{"compound": "TaN", "space_group": "P-6m2", "system": "interstitial O, most stable site, O next to 3 Ta and 6 N", "method": "r²SCAN", "minimum O-Ta distance [Å]": 1.86, "minimum O-N distance [Å]": 2.36, "O offset from the nearest ideal Ta position [Å]": 1.70}